{"formula": "Hf4 S3 Se1 Te4", "sg": "P3m1, #156", "case": "two-dimensional crystal, 2-layer stack", "xc": "PBE+D3(BJ)", "density of states within about 0.2 eV of the Fermi level [states/eV per atom]": 0.182}
{"formula": "Ge1 Si2 Sn1", "sg": "P-4m2, #115", "xc": "DFT-LDA", "volume [Å³ per atom]": 23.5}
{"formula": "Cd1 Hg2 Te4 Zn1", "sg": "I-4, #82", "case": "substitutional gallium impurity at the cadmium site (Ga_Cd), 1-in-4 replacement", "xc": "DFT (PBEsol)", "substitution energy [eV]": 0.72}
{"formula": "Ga1 In1 Sb2", "sg": "P3m1, #156", "xc": "DFT (PBE)", "energy of formation [eV per atom]": -0.12}